Simulation summary

crystal, symmetry, case, functional, remark, result
bare iridium (111) substrate, -, "band of the rock of CH3 bonded to N (the 3rd highest in wavenumber of 3 such; one mode per cell) at the reacting site before the step NMe2* + H* → HNMe2 (earlier: HNMe2 dissociates at a bond to H), 1.0 nm² surface cell", r2SCAN+rVV10, such values missed their lab check in r2SCAN+rVV10, ν̃_harm 1073 1/cm; harmonic frequency with H replaced by D 827 1/cm
diamond cubic Si, Fd-3m, "Na in an interstitial position next to Au on a lattice site, charge -1, spin 1/2, about C1 symmetry, nucleus: Si with 4 Si at 2.36 to 2.37 Å, 3.84 Å from the atom with the most spin", HSE06, -, Voronoi spin population of the atom 0.032 electrons; s-orbital spin population in the atom's PAW sphere 0.003 electrons; p-orbital spin population in the atom's PAW sphere 0.012 electrons; d contribution to the site's PAW-sphere spin magnetisation 0.001 electrons